{"compound": "Cl adatom on Co/Si-terminated CoSi(100) pre-dosed with CH₂CHCH₂ at 3.4 nm⁻²", "system": "1.17 nm² cell", "method": "rev-vdW-DF2", "shortest Cl-Co distance (adsorbate Cl, surface Co) [Å]": 2.24}